{"formula": "an N dangling bond (backed by two Si) near the interface of Si3N4 on Si(001)", "case": "3.4 Å into the amorphous Si3N4 from interface 1", "xc": "TASK", "remark": "one site in one model; one charge is only metastable; the glass itself may hold the carrier; the same calculation in HSE06 missed its lab check", "(0/-1) charge transition level above the Si VBM [eV]": -0.66}
{"formula": "monoclinic Hf₀.₅Zr₀.₅O₂, space group P21/c, with Y on 12.5% and W on 6.25% of cation sites", "case": "unstressed, disorder represented by a single Hf₁₃Zr₁₃Y₄W₂O₆₄ quasirandom cell", "xc": "DFT (r2SCAN)", "orientationally averaged static dielectric constant, clamped cell": 20.2, "ε_min^S (static, smallest principal value)": 16.0, "intermediate principal low-frequency dielectric constant at constant strain, ionic plus electronic": 21.2, "ε_max^S (static, largest principal value)": 23.2}
{"formula": "H-terminated Si(100)-(2×1), one H per surface dimer atom", "case": "reaction Si-H* + butanal → Si-(butanal·H)*, in-plane cell area 1.18 nm²", "xc": "HSE06-D3(BJ)//r2SCAN+rVV10", "remark": "not checked against measurements", "reaction energy from the separated reactants to the adsorbed products [eV]": -1.90}
{"formula": "low-density a-InGaZnO₄ (ρ = 5.24 g/cm³)", "case": "O atom (bonded to 1 In, 1 Ga and 1 Zn at 1.82 to 2.11 Å) (the lower in coupling of 2 such), undefected host, quenched structure no. 1", "xc": "LAK on r2SCAN geometries", "remark": "such values missed their lab check; a learned potential made the glass", "¹⁷O quadrupolar coupling constant C_Q [MHz]": 4.16}
{"formula": "amorphous In-Ga-Zn oxide (In:Ga:Zn = 1:2:1)", "case": "O atom (bonded to 1 In and 2 Ga; 2.51 Å from the defect) at an O vacancy holding one H (charge +1; as H on metal; the missing O was bonded to 1 In, 1 Ga and 1 Zn; nearest metals Ga at 1.8 Å, In at 2.1 Å, Zn at 2.5 Å, Ga at 2.8 Å and Zn at 3.4 Å)", "xc": "LAK on r2SCAN geometries", "remark": "such values missed their lab check; a learned potential made the glass", "¹⁷O quadrupolar coupling constant C_Q [MHz]": 4.32}
{"formula": "alpha-Al2O3", "sg": "R-3c", "case": "Co on Al's site, in its lowest form at each charge", "xc": "hybrid DFT (HSE06)", "remark": "not checked against measurements", "relaxation volume in charge state 0 [Å³]": -0.1, "rate of change of formation energy with (001) in-plane biaxial tensile strain at charge 0 [meV/%]": 1, "∂E_form/∂ε for [100] uniaxial loading with free lateral relaxation, tensile strain positive, charge 0 [meV/%]": 0}
{"formula": "cubic dysprosium sesquioxide", "sg": "Ia3̄", "case": "La_Dy, Wyckoff site 8a, coordination number 6 with O ligands, mean distance 2.28 Å, optimal growth conditions for this dopant, elemental-referenced chemical potentials -7.53 eV (La) and -7.83 eV (Dy)", "xc": "r2SCAN with HSE06 band edges", "remark": "the defect may not keep this charge in a larger cell; the guest's 4f shell is frozen; not checked against measurements", "defect formation energy at the valence band maximum (q = -2) [eV]": 11.49}
{"formula": "clean RuAl(110) slab", "case": "surface Ru atom (bonded to H, 6 Al and 4 Ru, and to 2 C and Pt of the adsorbate; 0.5 Å above the adsorbate-free surface's top heavy atom) beside intact adsorbed Pt(MeCp)Me3, θ = 1.00 nm⁻²", "xc": "r2SCAN ΔSCF on r2SCAN+rVV10 geometries", "remark": "its lab check passed, but had no case like this; partly dissociated, with a bond stretched by over 18%; at best metastable, as a reacted form is lower", "Ru 3d5/2 binding energy shift relative to the substrate peak [eV]": 0.72, "initial-state term of ΔE_B(Ru 3d5/2) relative to the substrate line [eV]": 0.77, "final-state term of ΔE_B(Ru 3d5/2) relative to the substrate peak [eV]": -0.05}
{"formula": "the gas-phase reaction In(OMe)3 → InH(OMe)2 + HCHO", "xc": "CCSD(T)//PBE0-D3(BJ)", "remark": "not checked against measurements", "ΔH_rxn at 298 K [kJ mol⁻¹]": 86.3}
{"formula": "model ruthenium native oxide, disordered RuO₂ on Ru(0001), OH density 3.8 per nm²", "case": "inhibitor layer of aniline (bound by aniline + OH* → C6H6N* + H2O), in-plane cell area 1.57 nm², areal density of 0.6 molecules/nm²", "xc": "r2SCAN+rVV10", "remark": "one patch of a glass that a learned potential made; sensitive to the site", "van der Waals surface coverage": 0.13, "D_max of the openings in the layer [Å]": 10.3, "mean thickness of the molecular layer, from the surface to each molecule's top atom [Å]": 5.0}
{"formula": "the gas-phase dissociation GeHEt2 → GeEt2 + H", "xc": "PBE0-D3(BJ)//ωB97X-D3(BJ)", "remark": "not checked against measurements", "energy required to break the bond at T = 0 K [eV]": 2.33}
{"formula": "NH₂(a) → NH(a) + H(a) on IrAl(110)-Al/Ir", "xc": "harmonic transition-state theory on rev-vdW-DF2", "remark": "this method missed its lab check on barriers", "log10(k_1/s⁻¹), forward step, T = 200 °C": 4.5, "log10(k_1/s⁻¹), forward step, T = 300 °C": 6.0, "log10(k_1/s⁻¹), forward step, T = 400 °C": 7.1, "log10 of the site-normalized backward rate constant in s⁻¹ at unit coverages, 300 °C": 2.4}
{"formula": "amorphous In-Ga-Zn oxide (In:Ga:Zn = 1:3:6)", "case": "O atom (bonded to 1 In, 1 Ga and 1 Zn; 3.13 Å from the defect) at an O vacancy holding one H (charge -1; as H on metal; the missing O was bonded to 1 In, 1 Ga and 1 Zn; nearest metals Ga at 2.1 Å, Zn at 2.3 Å, Zn at 3.1 Å, In at 3.4 Å and Zn at 3.5 Å)", "xc": "DFT (r2SCAN)", "remark": "not checked against measurements; a learned potential made the glass; it may ionize in a larger cell; metals trap two of the electrons, and in HSE06 such forms are almost never as stable as charge +1; without the cell's charged background, about 0.2 eV higher per unit of positive charge; with the core hole its sign may differ", "initial-state ΔBE(O 1s) vs. the O mean in the defect-free film [eV]": -0.73, "initial-state O 1s core-level binding energy shift relative to the same atom in the defect-free structure [eV]": -0.06}
{"formula": "cyclo[C(CHCH)CHCHCHCH]_ads → cyclo[C(CHC)CHCHCHCH]_ads + H_ads at the nickel (111) surface", "xc": "harmonic transition-state theory on RPBE//rev-vdW-DF2", "log10(k_1/s⁻¹), forward step, T = 200 °C": 7.4, "log10(k_1/s⁻¹), forward step, T = 300 °C": 8.4, "log10(k_1/s⁻¹), forward step, T = 400 °C": 9.2, "log10 of the site-normalized backward rate constant in s⁻¹ at unit coverages, 300 °C": 8.0}
{"formula": "Cu native-oxide surrogate, Cu₂O(100) with 5.6 bridging OH per square nanometer", "case": "reaction O-H* + AlMe2(OiPr) → O-AlMe2* + iPrOH (AlMe2(OiPr) = isopropoxodimethylaluminium), 1.43 nm² slab cell, gas phase at 10 Pa", "xc": "transition-state theory on optB88-vdW//r2SCAN+rVV10", "remark": "r2SCAN+rVV10 missed its lab check on sticking probabilities", "decadic logarithm of the reverse reaction rate constant, k in s⁻¹, at 250 °C": 6.5, "log10 of the reaction probability at 250 °C": 0.0}
{"formula": "m-hafnium(IV) oxide", "case": "Nb_Hf–Hᵢ center, charge state 0, C1 symmetry", "xc": "RPBE at r2SCAN's lattice", "length of the defect's H-Nb bond [Å]": 1.727}
{"formula": "an O vacancy in amorphous Ga-Zn oxide (Ga:Zn = 1:2)", "case": "156-atom sample no. 4", "xc": "HSE06 (relaxed in HSE06)", "remark": "a learned potential made the glass; not checked against measurements", "percolation threshold energy for long-range hopping above the most stable site, charge state +2 [eV]": 1.89}
{"formula": "ScFeB4", "sg": "Pbam", "case": "r2SCAN structure, axes c < a < b", "xc": "hybrid DFT (HSE06)", "v_F (Fermi-surface average) [×10⁵ m/s]": 3.89}
{"formula": "In₂O₃ in the Ia-3 structure with 2.08% substitution of O by F (9.5×10²⁰ cm⁻³)", "case": "periodic neutral impurities, r2SCAN lattice of the undoped host, spin-orbit coupling neglected", "xc": "TASK on r2SCAN geometries", "remark": "not checked against measurements", "number of conduction-band electrons per donor": 1}
{"formula": "thermal ALD of Mo on Mo(110) from MoO2F2, then NH3, then H2", "case": "doses: 10 Pa for 2 s then 100 Pa for 10 s then 100 Pa for 10 s, with 5 s purges", "xc": "a mean-field microkinetic model on rev-vdW-DF2 (worse than guessing on published processes)", "remark": "this model missed its lab check; saturation is unsure, as dense layers rebuild the surface; no growth of Mo, with solid MoN favoured; that may be false, as this functional puts deposition too far uphill", "net growth per cycle (GPC) of Mo at 100 °C [atoms/nm²]": 0.00, "net growth per cycle (GPC) of Mo at 200 °C [atoms/nm²]": 0.00, "net growth per cycle (GPC) of Mo at 300 °C [atoms/nm²]": 0.00}
{"formula": "an O vacancy in a stack of amorphous SiO2 between TaN(001) electrodes with 4.0 more O per nm²", "case": "3.9 Å from the electrode's outer plane at interface 2, in the amorphous SiO2, at a site bonded to 2 Si, 8.0×10¹³ per cm²", "xc": "DFT (r2SCAN)", "remark": "one site in one model; only its sign was checked against measurements", "change in n-type Schottky barrier height, ΔSBH_n (positive with rising EWF) [eV]": -0.14}
{"formula": "layered hexagonal (held flat) AlN with Gd on 8.33% of the cation sites", "case": "stress-free, one quasi-random Al44Gd4N48 cell", "xc": "r2SCAN+rVV10", "volume/cation [Å³]": 20.76, "c-to-a ratio": 1.273}
{"formula": "amorphous In-Zn oxide (In:Zn = 5:1)", "case": "O atom (bonded to 3 In and 1 Zn at 2.05 to 2.16 Å), defect-free, quenched sample 1", "xc": "LAK on r2SCAN geometries", "remark": "such values missed their lab check; a learned potential made the glass", "¹⁷O quadrupolar coupling constant C_Q [MHz]": -1.56}
{"formula": "β-Si3N4(0001) with 6.0 NH2 and 6.0 NH per nm²", "case": "reaction N-H* + N-SiH2Cl* → (N)2SiH2* + HCl (later ligand exchange; following N-H* + SiH2Cl2 → N-SiH2Cl* + HCl; the grafted Si is bonded to one NH of the surface), 1.50 nm² cell", "xc": "HSE06-D3(BJ)//r2SCAN+rVV10", "remark": "r2SCAN+rVV10 missed its lab check on barriers; may be largely strain", "activation energy [eV]": 1.76}
{"formula": "single Zn impurity in hydrogenated a-SiC with 42% H", "case": "E_F = E_CBM − E_g/2", "xc": "DD-PBE0 on r2SCAN geometries", "remark": "not checked against measurements; the glass is a bond-switching model; no lower charge was tried", "energetically favored charge state [e]": 0.00}
{"formula": "atomic S adsorbed on bare Co(0001)", "case": "coverage 1.19 per nm²", "xc": "r2SCAN+rVV10", "E_def,surf [eV]": 0.12, "interaction energy of the deformed adsorbate and surface [eV]": -5.40, "ΔE_c,nl on adsorption (nonlocal dispersion term) [eV]": -0.19, "ΔZPVE upon adsorption [eV]": 0.04, "highest harmonic wavenumber of the adsorbate [cm-1]": 402}
{"formula": "P21/c-ZrO₂", "case": "epitaxially strained to the (001) plane of the polar phase at -3% biaxial strain, in its own lowest-energy orientation", "xc": "DFT-PBEsol", "remark": "not checked against measurements", "relative energy (polar Pca2_1 film = 0) [meV per formula unit]": -42.8}
{"formula": "clean Cu(111) surface versus an a-SiO₂ surface with 4.1 OH groups per nm²", "case": "initial uptake of HfCl4 after the inhibitor acetic acid (100 Pa; a layer with a one-molecule gap in each cell wherever it stays), 10 Pa precursor partial pressure", "xc": "transition-state theory on optB88-vdW//r2SCAN+rVV10 (no better than guessing on published processes)", "remark": "r2SCAN+rVV10 missed its lab check on sticking probabilities; first steps on ideal surfaces, not a film's selectivity; one patch of a glass that a learned potential made; the slab has a lower form; this approach missed its lab check on selectivity; uptake on Cu(111) is rough; uptake on SiO2 may be too low", "orders of magnitude by which uptake on Cu(111) is faster than on SiO₂ at 150 °C": 0.0}
{"formula": "orthorhombic rhodium monosilicide(011) slab", "sg": "Pnma", "case": "outer planes as cut: Rh2/Si2/Si2/Rh2 at depths of 0.0/0.7/1.8/2.5 Å, axes: 5.6 × 3.1 × 6.4 Å", "xc": "r2SCAN+rVV10//rev-vdW-DF2", "remark": "not checked against measurements", "surface formation energy [J/m²]": 2.72}
{"formula": "one silver atom substituting for silicon in the uppermost plane of the silicon-terminated (112) face of tetragonal WSi₂", "xc": "rev-vdW-DF2", "remark": "this method missed its lab check on pure metals", "Ag_Si defect formation energy with chemical potentials from solid Ag and solid Si [eV]": 0.56, "energy of segregation from the corresponding site 4.4 Å deep to this site (negative if favorable) [eV]": -2.30}
{"formula": "Mn(CO)₅⁺ formation from gaseous MnBr(CO)₅⁺ by neutral loss of Br", "xc": "ωB97M-V//ωB97X-D3(BJ)", "remark": "not checked against measurements; far from the other functionals; the double hybrid and the other functionals disagree; a ground state's spin is unsure", "ΔE of dissociation at 0 K [eV]": 1.70}
{"formula": "amorphous Si₂N₂O surface terminated with 1.7 NH₂, 3.4 OH and 3.4 NH groups per nm²", "case": "tricarbonyl(trimethylenemethane)ruthenium adsorbed on a full inhibitor layer of (dimethylamino)trimethylsilane (bound by SiMe3(NMe2) + H* → SiC3H9* + C2H7N; 2.5 per nm²), 1.18 nm² slab cell, gas phase at 10 Pa", "xc": "transition-state theory on r2SCAN+rVV10", "remark": "not checked against measurements; one patch of a glass that a learned potential made; the slab has a lower form; with estimated vibrations", "log₁₀ of the equilibrium fractional surface coverage of the undissociated molecule at 250 °C, reactions excluded": -9.8}